DFT results

[RPBE] B diffusion along the Σ11 (113)[1-10] symmetric tilt grain boundary in bcc Mo (remark: the same calculation in r2SCAN missed its lab check): energy change on segregation from the lowest-energy site in bulk Mo (negative if energetically favourable) = -3.46 eV